Calculations on a hydroxyl's O at interstitial H (charge +1) in glassy Ga2O3 with LAK with a full core hole on r²SCAN geometries (remark: such values missed their lab check; a learned potential made the glass; some sites include a lasting rearrangement of the glass) yield a centroid of the O K-edge absorption (over 528 to 548 eV, with 1 eV broadening, calibrated to ZnO's measured peak, mean over 31 sites) of 539.70 eV, a centroid of the O K-edge absorption (over 528 to 548 eV, with 1 eV broadening, calibrated to ZnO's measured peak, lowest of 31 sites) of 539.11 eV, a centroid of the O K-edge absorption (over 528 to 548 eV, with 1 eV broadening, calibrated to ZnO's measured peak, highest of 31 sites) of 540.19 eV, a scatter (1σ) of the centroid of the O K-edge absorption (over 31 sites) of 0.26 eV, a centroid of the O K-edge absorption (over 528 to 548 eV, with 1 eV broadening, calibrated to ZnO's measured peak, mean over the 26 sites where it's bonded to 2 Ga) of 539.69 eV and a centroid of the O K-edge absorption (over 528 to 548 eV, with 1 eV broadening, calibrated to ZnO's measured peak, mean over the 5 sites where it's bonded to 3 Ga) of 539.73 eV.